At the DFT (r2SCAN) level, LaZrRh2 (space group P4/mmm, #123) shows an enthalpy of formation of -0.7 eV atom⁻¹.
At the r2SCAN+rVV10 level, Ba6Rh2AsI3 (space group C2/m, #12) shows a nearest-neighbour Ba–Rh distance of 3.09 Å, a nearest-neighbour Ba–As distance of 3.21 Å and a nearest-neighbour Ba–I distance of 3.60 Å.
At the r2SCAN+rVV10 level, C31H26N2O4S2 (space group P1, #1) shows a mean C Bader volume of 9.0 Å³, a mean H Bader volume of 6.5 Å³, a mean O Bader volume of 19.2 Å³, a mean N Bader volume of 11.2 Å³ and a mean S Bader volume of 25.2 Å³.
According to DFT (r2SCAN), RbLi2Ga2(BO3)3 (space group P2/c, #13) has an electron effective mass at 26° from [10−1] of 0.50 m_e, an electron effective mass at 12° from [101] of 0.54 m_e and an electron effective mass along the b axis of 0.56 m_e.
At the DFT (r2SCAN) level, niobium(IV) oxide (space group I41/a, #88) shows an enthalpy of formation of -2.8 eV atom⁻¹. Experimentally, NbO2 (α, I41/a) has a formation enthalpy of -796.22 kJ/mol (298 K).
According to DFT (r2SCAN), Fe2Ga (space group P63/mmc) has an iron 3d density of states at the Fermi energy per eV per iron atom of 0.76, a gallium 4s density of states at the Fermi energy per eV per gallium atom of 0.039 and a gallium 4p density of states at the Fermi energy per eV per gallium atom of 0.23.
At the DFT (r2SCAN) level, face-centered cubic yttrium shows a reflectivity for light of wavelength 450 nm of 54 %, a reflectivity for light of wavelength 550 nm of 56 %, a reflectivity for light of wavelength 633 nm of 56 % and a reflectivity for light of wavelength 650 nm of 56 %.
At the r2SCAN+rVV10 level, Ag2GeTe4 (space group I-42m, #121) shows an interband contribution to ε2 at 0.5 eV of 38, an interband contribution to ε2 at 0.75 eV of 21, an interband contribution to ε2 at 1 eV of 17, an interband contribution to ε2 at 1.25 eV of 9.4, an interband contribution to ε2 at 1.5 eV of 8.4 and an interband contribution to ε2 at 2 eV of 5.3.